Calculated properties

| formula | symmetry | system | theory | result |
|---|---|---|---|---|
| Cs2MgGeTe2Se2 | P-42_1m | (110) face | HSE06, as a correction to r²SCAN | ionization potential from the HSE06 hybrid functional 3.57 eV; depth of the HSE06 conduction band minimum below the vacuum level 1.34 eV |
| Cd2Sn2TeI6 | P-3m1 | - | r²SCAN+rVV10 | incompressibility 19 GPa |
| Cu3Tl2Sn | P6/mmm | - | r²SCAN | incompressibility 67 GPa |
| MnSiAs2O6 | P-1 | neutral O vacancy defect, O-rich | r²SCAN+U | E_form 3.38 eV |